Simulation summary

We ran optB88-vdW on ordered AlSe0.75S0.25 [P3m1] and found that its harmonic mean of the directional hole effective masses is 0.454 m0.

When BAlAsSb [R3m] is calculated with DFT (PBE), the harmonic mean of the directional hole effective masses is 0.205 m0, the polycrystalline shear modulus in the Voigt-Reuss-Hill approximation is 53.82 GPa, the Young's modulus (Voigt–Reuss–Hill average) is 130.3 GPa, the elastic stiffness constant C11 is 153.5 GPa and the elastic stiffness constant C12 is 35.03 GPa.